DFT results

HSE06 run on trigonal SrAg₂S₂ [P-3m1] finished: calculated energy gap = 1.9 eV
r²SCAN run on chalcopyrite CuAlTe₂, -2.4% biaxial strain parallel to (001) finished: lowest Γ-point phonon frequency excluding acoustic modes (imaginary reported as negative) = 60.24 1/cm
B3PW91 run on trigonal Sc₅InN₆ [P-3m1] finished: calculated energy gap = 1.7 eV
HSE06 run on Co4Al3Ge [P4/mmm] finished: calculated energy gap = 0.0 eV